Computed values

O4PtU (P2_1/c) by r²SCAN => total magnetic moment per atom 0.00 Bohr magnetons per atom
PbBiO2Cl (Cmcm) by PBE => total magnetic moment per atom 0.00 Bohr magnetons per atom
Mn2O8V3 (R-3m) by r²SCAN (remark: the magnetic order is undecided) => total magnetic moment per atom 0.00 Bohr magnetons per atom
GdFe6Al6 (Immm) by r²SCAN => total magnetic moment per atom 0.40 Bohr magnetons per atom [observed: Gd(Fe0.50Al0.50)12 (alloy, ThMn12 type, I4/mmm): saturation moment per atom 0.162 μB (300 K, magnetization)]
Co3Ge (Fm-3m) by r²SCAN => total magnetic moment per atom 1.11 Bohr magnetons per atom
Cl9Fe2K3 (C2) by r2SCAN+U => total magnetic moment per atom 0.00 Bohr magnetons per atom
Ag3KLi2S3 (P6_322) by r2SCAN+rVV10 => total magnetic moment per atom 0.00 Bohr magnetons per atom
Tl2HgI4 (Fd-3m) by r2SCAN+rVV10 => total magnetic moment per atom 0.00 Bohr magnetons per atom